First-principles data

crystal  space group  case  functional  remark  result
A15 Cr$_3$Pt  -  -  MS0  -  density of states within about 0.4 eV of the Fermi level 1.307 states/eV per atom
Pt5Pd2Zn  Pbam  Fe substituting for Pd, 1 in 8  HSE06  -  density of states within about 0.4 eV of the Fermi level 0.581 states/eV per atom; spin polarisation near the Fermi level -19.59 %; net spin moment of the cell 10.04 μB; largest spin moment on one atom 3.812 μB
orthorhombic IrSiY  Pnma  neutral Si vacancy defect, 24-site supercell  v2-sregTM  -  density of states within about 0.4 eV of the Fermi level 0.496 states/eV per atom
rhombohedral Au$_4$CuMg$_2$Sn  R$\bar{3}$m  -  HSE12s  -  density of states within about 0.4 eV of the Fermi level 0.239 states/eV per atom
tetragonal Cu$_2$HfTi$_3$  P4mm  -  OFR2  -  density of states within about 0.4 eV of the Fermi level 0.717 states/eV per atom
orthorhombic Ag$_2$Ca  Imma  Hf atom occupying a Ca lattice site, on 1 of 8 sublattice sites  PBEsol  -  density of states within about 0.4 eV of the Fermi level 0.506 states/eV per atom
orthorhombic IrV$_{11}$  Immm  -  OFR2  -  density of states within about 0.4 eV of the Fermi level 1.260 states/eV per atom
monoclinic Re$_2$Te$_{12}$Zr$_{13}$  Cm  distant pair  LDA  -  density of states within about 0.4 eV of the Fermi level 0.613 states/eV per atom
hexagonal Al$_3$CuGe$_2$Zr$_3$  P$\bar{6}$2m  Ga atom occupying a Ge lattice site, on 1 of 6 sublattice sites  vdW-DF3-opt2  -  density of states within about 0.4 eV of the Fermi level 0.392 states/eV per atom
trigonal AsPt  P$\bar{3}$m1  -  HSE06  -  density of states within about 0.4 eV of the Fermi level 0.337 states/eV per atom
ε-tantalum nitride  P$\bar{6}$2m  Bi atom occupying a Ta lattice site (6-fold site), on 1 of 18 sublattice sites  PBEsol  -  density of states within about 0.4 eV of the Fermi level 0.143 states/eV per atom
6R-TaSe2  R3m  Cd substituting for Ta (site 1 of 2), 1 in 8  r2SCAN+rVV10  doubtful: the cells may differ in a second way, such as a distortion that only some of them made, so their differences needn't come from the stated change  density of states within about 0.4 eV of the Fermi level 0.448 states/eV per atom
La16Sb4Se11S  Fmm2  -  HSE12s  -  density of states within about 0.4 eV of the Fermi level 0.460 states/eV per atom
triclinic Fe$_4$Ni$_5$Pt$_4$  P$\bar{1}$  neutral Pt antisite on the Fe site, 26-site supercell  r2SCAN  -  density of states within about 0.4 eV of the Fermi level 0.627 states/eV per atom; spin polarisation near the Fermi level -54.08 %; net spin moment of the cell 33.01 μB; largest spin moment on one atom 3.319 μB
trigonal CMo$_3$N$_5$Nb$_3$  P3m1  Si atom occupying a C lattice site, on 1 of 4 sublattice sites  r2SCAN  -  density of states within about 0.4 eV of the Fermi level 0.432 states/eV per atom
tetragonal Au$_2$CrPd$_9$  P4/mmm  In atom occupying an Au lattice site, on 1 of 4 sublattice sites  HSE06  not the ground state; doubtful  density of states within about 0.4 eV of the Fermi level 0.616 states/eV per atom; net spin moment of the cell 8.98 μB
Ti5Al11  P4mm  -  PBEsol  -  density of states within about 0.4 eV of the Fermi level 0.473 states/eV per atom
NbTi5C6  P2/m  neutral C vacancy (site 2 of 4), 24-atom cell  r2SCAN+SOC  -  density of states within about 0.4 eV of the Fermi level 0.250 states/eV per atom
tetragonal Sr$_3$YZn$_4$  P4/mmm  neutral Zn vacancy defect (5-fold site), 32-site supercell  HSE06  -  density of states within about 0.4 eV of the Fermi level 0.611 states/eV per atom
AlB2-type zirconium diboride  -  Sb atom occupying a Zr lattice site, 12.5% Sb substitution  HSE06  -  density of states within about 0.4 eV of the Fermi level 0.137 states/eV per atom
orthorhombic MoN$_2$Nb  Pmma  neutral N vacancy defect (next to 4 Mo and 2 Nb), 32-site supercell  OFR2  -  density of states within about 0.4 eV of the Fermi level 0.423 states/eV per atom
Zn2Ga3Al3  C2/m  -  vdW-DF2  -  density of states within about 0.4 eV of the Fermi level 0.343 states/eV per atom
monoclinic GeSiTe$_2$Y$_4$  P2/m  Bi atom occupying a Te lattice site (site 1 of 2), on 1 of 8 sublattice sites  HSE06  -  density of states within about 0.4 eV of the Fermi level 0.217 states/eV per atom
hexagonal GeNbPd  P$\bar{6}$2m  neutral Pd antisite on the Ge site (next to 3 Nb and 6 Pd), 27-site supercell  HSE06  -  density of states within about 0.4 eV of the Fermi level 0.468 states/eV per atom
orthorhombic Ni$_7$PdSb$_4$Zr$_4$  Cmc2$_1$  distant pair  TM  -  density of states within about 0.4 eV of the Fermi level 0.599 states/eV per atom
trigonal AuGa$_2$Pt  P$\bar{3}$m1  -  WC  -  density of states within about 0.4 eV of the Fermi level 0.384 states/eV per atom
Y8Ge5Sn  I-4  Al substituting for Ge (site 1 of 2), 10% Al  r2SCAN  -  density of states within about 0.4 eV of the Fermi level 0.333 states/eV per atom
Hf5In  P4/mmm  -  OFR2  -  density of states within about 0.4 eV of the Fermi level 1.060 states/eV per atom
tetragonal Fe$_4$Ni$_3$Pt  P4/mmm  Pd atom occupying a Ni lattice site (site 1 of 3), on 1 of 12 sublattice sites  r2SCAN  -  density of states within about 0.4 eV of the Fermi level 0.620 states/eV per atom; spin polarisation near the Fermi level -55.96 %; net spin moment of the cell 56.43 μB; largest spin moment on one atom 3.091 μB
tetragonal MnPt$_2$Zr  P4/mmm  neutral Pt vacancy defect, 32-site supercell  r2SCAN  -  density of states within about 0.4 eV of the Fermi level 0.552 states/eV per atom; spin polarisation near the Fermi level -59.56 %; net spin moment of the cell 23.58 μB; largest spin moment on one atom 3.677 μB
tetragonal Al$_4$Ir$_7$RuTi$_4$  I4$_1$/amd  distant pair  HSE06  -  density of states within about 0.4 eV of the Fermi level 0.219 states/eV per atom
monoclinic Ag$_2$Al$_7$La$_2$Sr  C2/m  -  HSE12  -  density of states within about 0.4 eV of the Fermi level 0.347 states/eV per atom